EAM (force field) run on TiPdNi₄ [F-43m, cubic], -2.4% uniaxial strain along [001] finished: volume = 12.6 Å^3/atom